DFT results

monoclinic Al5Ga3P2Sb6 (Pm, no. 6)
functional: LAK
remark: doubtful: it includes the strain energy of another functional's geometry
energy of mixing from Ga4PSb3 and Al4PSb3 in the R3m structure: 7.594 meV/atom